Simulation summary

We ran SevenNet-l3i5 (machine-learned potential) on PdIn [Pm-3m] (-1.6% uniaxial strain along [110]) and found that its lowest optical phonon frequency at Γ (imaginary shown as negative) is 121.0 cm-1.
We ran DFT-HSE06 on CsHSe<sub>3</sub> [P2<sub>1</sub>] and found that its lowest optical phonon frequency at Γ (imaginary shown as negative) is 18.30 cm-1.
When dicobalt nitride [Pnnm] (under biaxial strain of +2.4% in the (001) plane, other dimensions fixed) is calculated with DFT-r2SCAN, the lowest optical phonon frequency at Γ (imaginary shown as negative) is 102.3 cm-1.
We ran PET-MAD-S 1.6 (machine-learned potential) on copper(I) tetrachloroaluminate [I-4] and found that its lowest optical phonon frequency at Γ (imaginary shown as negative) is 64.30 cm-1.
When Ba2LaNbO6 [I4/m] (-1.6% uniaxial strain along [100]) is calculated with DFT-PBEsol, the lowest optical phonon frequency at Γ (imaginary shown as negative) is -56.93 cm-1.
We ran DFT-r2SCAN on PdAlTe<sub>4</sub> [C2/m] (under biaxial strain of -1.6% in the (001) plane) and found that its lowest optical phonon frequency at Γ (imaginary shown as negative) is 65.91 cm-1.
When PtAsTe [Pmn2<sub>1</sub>] is calculated with MACE-MPA-0 (machine-learned potential), the lowest optical phonon frequency at Γ (imaginary shown as negative) is 63.43 cm-1.
When LaPtSn [P-6m2] is calculated with DFT-PBEsol, the lowest optical phonon frequency at Γ (imaginary shown as negative) is 78.48 cm-1.
We ran r2SCAN+rVV10 on tetragonal lead(II) oxide ([001] axis strained uniaxially by +3%) and found that its lowest optical phonon frequency at Γ (imaginary shown as negative) is 84.93 cm-1.
We ran DFT-HSE06 on stannite Cu<sub>2</sub>CdSiTe<sub>4</sub> and found that its lowest optical phonon frequency at Γ (imaginary shown as negative) is 45.03 cm-1.
When MgCd2Se3 [P3m1] is calculated with DFT-PBEsol, the lowest optical phonon frequency at Γ (imaginary shown as negative) is 21.95 cm-1, the mean κ<sub>lat</sub> (T = 300 K) is 4.985 W m-1 K-1, the κ<sub>L</sub> perpendicular to c at 300 K is 5.652 W m-1 K-1 and the mean phonon thermal conductivity κ<sub>ph</sub> at 300 K, excluding phonon-isotope scattering is 5.109 W m-1 K-1.
When VTaP<sub>2</sub> [Imm2] is calculated with PET-MAD-S 1.6 (machine-learned potential), the lowest optical phonon frequency at Γ (imaginary shown as negative) is 169.0 cm-1.
When Ba<sub>9</sub>Te<sub>2</sub>Se [C2/m] is calculated with MACE-MPA-0 (machine-learned potential), the lowest optical phonon frequency at Γ (imaginary shown as negative) is 22.26 cm-1.
We ran DFT-r2SCAN on Mg2Cd2ZnSe5 [Imm2] and found that its lowest optical phonon frequency at Γ (imaginary shown as negative) is 39.40 cm-1, its ε<sub>∞</sub> (isotropic average) is 5.423 and its zero-frequency electronic refractive index (directional average) is 2.329.
When Pb<sub>3</sub>Se<sub>2</sub>Te [P2<sub>1</sub>/m] is calculated with DFT-PBEsol, the lowest optical phonon frequency at Γ (imaginary shown as negative) is 29.38 cm-1, the mean κ<sub>lat</sub> (T = 300 K) is 1.295 W m-1 K-1 and the mean phonon thermal conductivity κ<sub>ph</sub> at 300 K, excluding phonon-isotope scattering is 1.298 W m-1 K-1.
We ran DFT-r2SCAN on Na2SbO3F [I4mm] and found that its lowest optical phonon frequency at Γ (imaginary shown as negative) is 66.45 cm-1, its ε<sub>∞</sub> (isotropic average) is 2.821, its zero-frequency electronic refractive index (directional average) is 1.679 and its linear birefringence (e-ray index minus o-ray index) is -0.121.
We ran MACE-MPA-0 (machine-learned potential) on Sc<sub>2</sub>Rh<sub>3</sub>In<sub>2</sub> [R-3m] and found that its lowest optical phonon frequency at Γ (imaginary shown as negative) is 79.42 cm-1.
When TiCrNiAl [F-43m] ([001] axis strained uniaxially by +2.4%) is calculated with DFT-PBEsol, the lowest optical phonon frequency at Γ (imaginary shown as negative) is 210.7 cm-1.
When ScZrZnCd [I4/mmm] (with the lattice vectors of YZrZnCd) is calculated with PET-MAD-S 1.6 (machine-learned potential), the lowest optical phonon frequency at Γ (imaginary shown as negative) is 63.89 cm-1.
When GaAlAs<sub>2</sub> [R3m] is calculated with DFT-HSE06, the lowest optical phonon frequency at Γ (imaginary shown as negative) is 56.55 cm-1.
We ran GAM on Hg<sub>4</sub>ZnSe<sub>2</sub>Te<sub>3</sub> [R3m] (under biaxial strain of -2% in the (11-20) plane) and found that its lowest optical phonon frequency at Γ (imaginary shown as negative) is 15.40 cm-1.
We ran DFT-r2SCAN on Rb<sub>2</sub>PdF<sub>3</sub>Cl [Amm2] and found that its lowest optical phonon frequency at Γ (imaginary shown as negative) is 69.14 cm-1, its ε<sub>∞</sub> (isotropic average) is 2.430 and its zero-frequency electronic refractive index (directional average) is 1.559.
We ran DFT-HSE06 on Ge5SSeTe3 [Cm, #8] (-1% biaxial strain parallel to (001)) and found that its lowest optical phonon frequency at Γ (imaginary shown as negative) is 41.89 cm-1.
When Li2ClI [I-42d] (-1.5% biaxial strain in the (001) plane) is calculated with DFT-r2SCAN, the lowest optical phonon frequency at Γ (imaginary shown as negative) is 58.05 cm-1, the ε<sub>∞</sub> (isotropic average) is 2.825, the zero-frequency electronic refractive index (directional average) is 1.681 and the linear birefringence (e-ray index minus o-ray index) is 0.010.